DFT results

r2SCAN+rVV10 predicts that C3H6CdO6 (#15) has an exfoliation energy of 18.3 meV/Å², an exfoliation energy of 31 meV/atom, an exfoliation energy without relaxing the layer of 33.6 meV/Å², a layer ionisation energy of 6.59 eV and a layer electron affinity of 1.76 eV.
DFT-r2SCAN predicts that the (103) UCu2Ge2 surface (#139) (Cu-terminated, with Ge beneath) has an outer atoms move out from slab middle (Cu) of -0.43 Å.
r2SCAN+rVV10 predicts that the (101) RbSn2Br5 surface (#140) (terminated by a half-occupied layer of Br, with Br and Sn beneath) has an outer atoms move out from slab middle (Br) of 0.06 Å.
r2SCAN+rVV10 with HSE06 band edges gives S_N in CH10AlFN2O6P2 (#63) (chemical potentials set by the host's decomposition products) a formation energy with Fermi level at valence band top (charge +1) of -1.36 eV and a formation energy with Fermi level at valence band top (charge -1) of 6.64 eV.